First-principles data

crystal; symmetry; system; method; remark; result
CaFePN; P4/nmm; Cd-on-Ca substitution, 1/8 substitution; optB88-vdW; -; density of states N(E) averaged over approximately E_F ± 0.4 eV 0.370 states/eV per atom
LuPd2Si2; I4/mmm; neutral Pd interstitial, 25-atom cell, from the pure elements; vdW-DF-cx; doubtful: it includes the strain energy of another functional's geometry; formation energy E_f 1.28 eV